{"formula": "hcp Ru(0001) / 7.2 C atoms per nm² / CsCl-type RuAl(110) junction", "case": "lowest layer listed first, 15 and 8 surface cells matched, strain within 2%, close-packed rows parallel", "xc": "r2SCAN", "remark": "an idealized interface", "net charge per unit area of the C from Bader analysis [e/nm²]": -7.4}
{"formula": "free-standing Hf0.5Zr0.5O2 slab (parent phase: tetragonal P42/nmc, orientation: (110), cation layers: 5)", "case": "indices in the a, b, c = 3.6, 3.6, 5.2 Å setting, Hf/Zr alternating plane by plane, adsorbate-free", "xc": "PBEsol on r2SCAN+rVV10 geometries", "remark": "not checked against measurements", "energy of the parent bulk crystal relative to the bulk monoclinic (P21/c) phase [meV per cation]": 106.6}